Computed values

Task: estimate the transition-state theory on HSE06-D3(BJ)//r²SCAN+rVV10 result for the reaction O-[C3H9Si]* + MoO2Cl2 → O-MoOCl2(O[C3H9Si])* at a full inhibitor layer of (dimethylamino)trimethylsilane (bound by SiMe3(NMe2) + H* → SiC3H9* + C2H7N; 2.5 per nm²) on SiO2(101) (α-cristobalite, 4.9 single SiOH/nm²) (1.63 nm² surface unit cell, gas-phase pressure of 10 Pa) (remark: not checked against measurements; with estimated vibrations).
Answer: log10 of the rate constant from the adsorbed state in s⁻¹ at 400 °C -3.7